Calculated properties

## clean (110) facet of Mo, reaction [C6H5N]H* + ZnEt2 → [C6H5N]ZnEt* + C2H6 (ZnEt2 = diethylzinc) at a full inhibitor layer of aniline (bound by aniline → C6H6N* + ½ H2; 2.6 per nm²), 1.54 nm² of surface per supercell
r²SCAN+rVV10 results
reacting H-C distance at the transition state: 1.51 Å
reacting Zn-N distance at the transition state: 2.12 Å
reacting N-H distance at the transition state: 1.32 Å
reacting Zn-C distance at the transition state: 2.18 Å

## amorphous Si3N4 with 4.3 NH2 and 4.3 NH per 100 Å² of surface, reaction N-H* + RuCp2 → N-Ru(C5H5)* + CpH (RuCp2 = bis(cyclopentadienyl)ruthenium) at a full inhibitor layer of acetic acid (bound by AcOH + NH2* → C2H3O2* + NH3; 4.3 per nm²), 1.16 nm² of surface per supercell
r²SCAN+rVV10 results
remark: one patch of a glass that a learned potential made; the slab has a lower form
reacting H-C distance at the transition state: 1.34 Å
reacting Ru-N distance at the transition state: 2.24 Å
reacting N-H distance at the transition state: 1.37 Å
r_TS(Ru–C), shortest of 5 reacting contacts: 2.32 Å
TS Ru–C distance (reacting, longest of 5): 3.10 Å

## amorphous Al2O3 with 7.2×10¹⁴ OH/cm², reaction O-H* + GaMe3 → O-GaMe2* + CH4 (GaMe3 = trimethylgallium) at a full inhibitor layer of aniline (bound by aniline + OH* → C6H6N* + H2O; 4.5 per nm²), 1.11 nm² of surface per supercell
r²SCAN+rVV10 results
remark: one patch of a glass that a learned potential made; the slab has a lower form
reacting H-C distance at the transition state: 1.45 Å
reacting Ga-O distance at the transition state: 2.95 Å
reacting O-H distance at the transition state: 1.18 Å
reacting Ga-C distance at the transition state: 2.13 Å

## amorphous SiO2 with 4.1×10¹⁴ OH/cm², reaction O-H* + Ru(tmm)(CO)3 → O-Ru(CO)3(tmm·H)* (Ru(tmm)(CO)3 = tricarbonyl(trimethylenemethane)ruthenium) at a full inhibitor layer of benzotriazole (bound by benzotriazole + OH* → C6H4N3* + H2O; 2.1 per nm²), less one molecule per cell,, 1.45 nm² of surface per supercell
r²SCAN+rVV10 results
remark: one patch of a glass that a learned potential made; the reference layer relaxed to a lower form; the slab has a lower form
reacting H-C distance at the transition state: 1.97 Å
reacting Ru-O distance at the transition state: 2.69 Å
reacting O-H distance at the transition state: 0.98 Å
reacting Ru-C distance at the transition state: 3.13 Å